* skutterudite Fe$_4$BaSb$_{12}$: r²SCAN energy of formation -0.12 eV/atom
* LiMgAs [F-43m]: HSE06 energy of formation -0.85 eV/atom
* monoclinic arsenic sulfoiodide [P2$_1$/c, #14]: r²SCAN+D4 energy of formation -0.20 eV/atom
* cubic NiBa$_2$H$_6$ [Fm$\bar{3}$m, #225]: LDA energy of formation -0.59 eV/atom
* trigonal Be$_2$CaSb$_2$ [P$\bar{3}$m1, #164]: r²SCAN+rVV10 energy of formation -0.40 eV/atom
* hexagonal In$_2$TlNi$_3$ [P6/mmm, #191]: r²SCAN+rVV10 energy of formation -0.12 eV/atom
* tetragonal Pt$_2$BaSb$_2$ [P4/nmm, #129]: r²SCAN energy of formation -0.89 eV/atom
* tetragonal InBa$_3$S$_4$Cl [I4/mcm, #140]: r²SCAN+rVV10 energy of formation -2.14 eV/atom
* LiPt2Zn [P-6m2]: r²SCAN energy of formation -0.50 eV/atom
* monoclinic ThPN [P2$_1$/m, #11]: HSE06 energy of formation -1.40 eV/atom
* trigonal YSbBr$_6$ [P312, #149]: r²SCAN+rVV10 energy of formation -1.39 eV/atom
* hexagonal Cu$_4$CaLi [P$\bar{6}$m2, #187]: GGA-PBE energy of formation -0.11 eV/atom
* rhombohedral Sr$_3$Ge$_2$O$_4$Te$_3$ [R3m, #160]: r²SCAN+rVV10 energy of formation -2.02 eV/atom
* monoclinic palladium sulfate [C2/c, #15]: r²SCAN energy of formation -1.06 eV/atom
* Pd2SnPo [P-6m2]: GGA-PBE energy of formation -0.38 eV/atom
* monoclinic BaSb$_2$S$_4$ [C2/m, #12]: r²SCAN+rVV10 energy of formation -0.95 eV/atom